Calculated properties

Pt3Tl2SeS (#160)
functional: BLYP
remark: doubtful: it includes the strain energy of another functional's geometry
formation energy per atom: -0.09 eV/atom

Ni2Al3 (#139)
functional: SCAN+rVV10
formation energy per atom: -0.62 eV/atom
lab value: Ni2Al3 (P-3m1): formation enthalpy = -67.5 kcal/mol (298 K)